First-principles data

SrCu5P3 (space group Cmcm) by DFT-r2SCAN -> colour CIELAB (L*) 67, colour CIELAB (a*) -2, colour CIELAB (b*) -6, colour CIELAB (C*) 7